DFT results

Formula & System & Theory & Remark & Solution energy per indium atom from bixbyite In$_2$O$_3$, releasing monoclinic ZrO$_2$ [eV per In] & Absolute change in vacuum-level offset upon doping [eV] \\
\hline
m-ZrO$_2$ (001) slab in vacuum (P21/c, 6 cation layers) & 2×1 supercell, non-passivated, 2 In_Zr and 1 V_O in each 54 Å² cell, dopants placed in the interior (middle) layers & r2SCAN+rVV10 & not checked against measurements; the doped film is only metastable & 0.910 & 0.32 \\